First-principles data

Q: What does SOGGA give for Nb₃Au₂ (I4/mmm)?
A: The density of states N(E) averaged over approximately EF ± 0.2 eV is 0.677 states/eV per atom.

Task: estimate the MS2 result for KBaTa₂O₆ (Fm3̄m).
Answer: density of states N(E) averaged over approximately EF ± 0.2 eV 0.164 states/eV per atom

Task: estimate the DFT (PBEsol) result for NbMoC₂ (P6̄m2).
Answer: density of states N(E) averaged over approximately EF ± 0.2 eV 0.514 states/eV per atom, average vF 3.581 10⁵ m/s, Hill-averaged shear modulus GH 170.3 GPa, VRH Young's modulus 435.1 GPa, C11 524.9 GPa and C12 230.8 GPa

Q: What does HSE06 hybrid DFT give for Ti₄MoIr₃ (I4/mmm) (using the Hf₄MoIr₃ cell parameters)?
A: The density of states N(E) averaged over approximately EF ± 0.2 eV is 0.406 states/eV per atom, the Hill-averaged shear modulus GH is 43.87 GPa, the VRH Young's modulus is 115.3 GPa, the C11 is 196.9 GPa, the C12 is 80.56 GPa and the C13 is 34.46 GPa.